{"formula": "MgLaPd2Si", "sg": "I-4m2", "xc": "HSE06 hybrid DFT", "lowest optical phonon at the zone centre (negative if imaginary) [cm⁻¹]": 63.18}